Simulation summary

Formula  Symmetry  Case  Functional  Theoretical energy gap [eV]  expt.
ScAg8  I4/mmm  (100) surface, 8.6 Å film  HSEsol  0.00  -
SnSi2Ge3C2  Pmm2, No. 25  -  DFT-r2SCAN  0.00  -
GaInS2  C2/c, No. 15  -  DFT-HSE06  1.42  -
Nb2TiC  P63/mmc, No. 194  (10-10) face, slab thickness = 8.0 Å  HISS  0.00  -
Zn4Rh5Mg  P4/mmm, No. 123  (110) face, slab thickness = 6.4 Å  HISS  0.00  -
Hf6InN  R-3  -  DFT-HSE06  0.00  -
SnGeZrF8  Cm, No. 8  -  DFT (LDA)  3.99  -
In3CuAg3  P63/mmc, No. 194  (10-10) face, slab thickness = 14.4 Å  DFT-PBEsol  0.00  -
TlO3Cl  R3m, No. 160  (11-20) face, slab thickness = 8.9 Å  HSEsol  5.37  -
BaCaZnIn  F-43m  (110) surface, 5.5 Å film  DFT-HSE06  0.00  -
Au3InGaSb  -  (100) film, about 8 Å thick (on the ordered crystal's own axes), with Cd for the outermost In  DFT-r2SCAN  0.00  -
Ti2ZrMoSeS7  Cm  -  PBEsol+DMFT  0.00  -
Hg3CdS2SeTe  Amm2, No. 38  -  DFT-r2SCAN  0.00  -
BiSrCsBr6  P312, No. 149  (11-20) face, slab thickness = 15.3 Å  DFT-r2SCAN  3.37  -
Au3BaGe  I4mm, No. 107  (100) face, slab thickness = 7.1 Å  DFT-HSE06  0.00  -
Sc2Se3  Fddd  (001) surface, 17.1 Å film  DFT-PBEsol  0.66  bulk Sc2Se3 (Fddd): band gap 2.13 eV
Ti3C2N  Immm, No. 71  (010) face, slab thickness = 8.5 Å  DFT-HSE06  0.00  -
IrTaSi  Pnma, No. 62  (001) face, slab thickness = 7.3 Å  r2SCAN+D3(BJ)  0.00  -
ZnHg2S3  Cmc21, No. 36  (010) face, slab thickness = 7.0 Å  rMS-RPBEl  1.36  -
Mo2W3V3  Immm, No. 71  (010) face, slab thickness = 10.9 Å  r2SCAN+SOC  0.00  -
In3Ti4Hf2  C2/m, No. 12  (100) face, slab thickness = 13.8 Å  DFT-HSE06  0.00  -
Pd3Pt4Ru  I4/mmm, No. 139  (100) face, slab thickness = 7.7 Å  DFT-HSE06  0.00  -
W2NbGe2Si4  I4mm, No. 107  (110) face, slab thickness = 4.6 Å  DFT-HSE06  0.00  -
Al3Rh2  P-3m1, No. 164  (0001) face, slab thickness = 10.2 Å  PBEsol+DMFT  0.00  -
Pt4Zn3Al  Fmmm  -  DFT-HSE06  0.00  -
Ti3NSe  Cmcm  (110) surface, 9.2 Å film  mBEEF  0.00  -
CaSrGe  P4/nmm, No. 129  (100) face, slab thickness = 17.1 Å  DFT-r2SCAN  0.40  -
WIr  -  (110) film, about 8 Å thick ({100} on the underlying cubic axes)  DFT-HSE06  0.00  -
Pd2Ag6Ru  Immm, No. 71  -  DFT-PBEsol  0.00  -
SiGeO4  Cmmm, No. 65  -  HSE06@PBE  5.05  -
AlAgZr  Cmcm, No. 63  (001) face, slab thickness = 10.8 Å  HISS  0.00  -
ZnRhSr  -  (100)-oriented film, ca. 9 Å thick, in the ordered crystal's own setting, outermost Rh sites occupied by Co  HSE12s  0.00  -